Computed values

Crystal; Space group; System; Functional; Result
Si2GeC; P-4m2; -; rSCAN; DOS within ~0.4 eV of E_F 0.121 states/eV per atom
Mo2Pt4NiSi5; Pm; Ge_{Si} (site 5 of 5), 1 in 10; GGA-PBEsol; substitutional energy 0.51 eV